compound & space group & case & theory & remark & density of states within about 0.4 eV of the Fermi energy [states/eV per atom] \\
\hline
hexagonal Ta$_{4}$AuSiC$_{2}$ & P$\bar{6}$m2 & - & SCAN & - & 0.399 \\
rhombohedral Sc$_{4}$Rh$_{2}$PdZn & R$\bar{3}$m & - & GGA-PBEsol & - & 0.605 \\
Au13In3 & P-6m2 & - & HSE06 & doubtful & 0.243 \\
trigonal Ba$_{3}$Sc$_{2}$NbO$_{9}$ & P$\bar{3}$m1 & neutral vacancy on the barium sublattice (site 2 of 2), 30-atom supercell & r²SCAN & - & 0.723 \\
trigonal Pd$_{2}$SnSe$_{3}$ & P$\bar{3}$ & - & GAM & - & 0.511 \\
orthorhombic BaAuSn & Cmcm & - & vdW-DF2 & - & 0.799 \\
NiCu5Al4 & P3m1 & Si substituting for Al (site 1 of 4), 3.57% Si & GGA-PBEsol & doubtful: differences from other cells or methods may come from unequal k-meshes, smearings or other settings & 0.476 \\
monoclinic ScIBr & P2$_{1}$/m & selenium substituting for bromine, site fraction 1/8 & MS-PBEl & - & 0.652 \\
orthorhombic Ba$_{2}$GaAsP & Pmmn & - & HSE12s & - & 0.278 \\
6R-tantalum diselenide & - & phosphorus substituting for selenium (site 1 of 4), site fraction 1/16 & HISS & doubtful: the cells may differ in a second way, such as a distortion that only some of them made, so their differences needn't come from the stated change & 0.372 \\
orthorhombic dicalcium cuprate & Immm & tin substituting for calcium, site fraction 1/10 & r²SCAN & - & 0.149 \\
triclinic SnSi$_{6}$C$_{4}$Ge$_{3}$ & P1 & - & GFN1-xTB (tight binding) & - & 0.095 \\